Simulation summary

With rev-vdW-DF2, we obtain for monolayer H-WTe2 on a polar α-In2Se3-type Ga2S3 monolayer (1×1 on 1×1 cells, the polar layer strained to fit, the polar layer's dipole away from H-WTe2, which lies on its sixfold side) (remark: not checked against measurements; rough, as the gap is nearly or fully closed) an electrostatic potential jump across the slab, top minus bottom vacuum of -1.177 V.